Calculations on tetragonal Rb$_{2}$SeBr$_{4}$ (space group I4/mmm) with PET-OMat-S (machine-learned potential) yield a mean atomic volume of 40.9 A^3/atom.